First-principles data

With HSEsol, we obtain for ScInN2 (space group P3m1, no. 156) a calculated Eg (direct) of 2.295 eV. With HSE06@PBE, we obtain for SnWO5 (space group Pmn2_1, no. 31) a calculated bandgap energy of 2.66 eV.